Calculated properties

[HSE06] theta-Al2O3 (C2/m), vacancy of Al next to interstitial H, charge 0, spin 1, on the Al site with 4 O at a mean 1.77 Å, about C1 symmetry, nucleus: Al with 6 O at 1.85 to 2.02 Å, 1.9 Å from the atom with the most spin, mean of 2 alike (remark: the isotropic part lacks core polarization): principal ²⁷Al hyperfine value (smallest in size) = -10.8 MHz, principal ²⁷Al hyperfine value (middle in size) = -12.5 MHz, principal ²⁷Al hyperfine value (largest in size) = -12.7 MHz
[HSE06] wurtzite AlN (P63mc), Ca on Al's site next to Y on Al's site, charge +1, spin 1, about Cs symmetry, nucleus: Al with 4 N at 1.86 to 1.90 Å, 1.9 Å from the atom with the most spin, mean of 2 alike (remark: the isotropic part lacks core polarization): principal ²⁷Al hyperfine value (smallest in size) = -12.7 MHz, principal ²⁷Al hyperfine value (middle in size) = -13.9 MHz, principal ²⁷Al hyperfine value (largest in size) = -14.2 MHz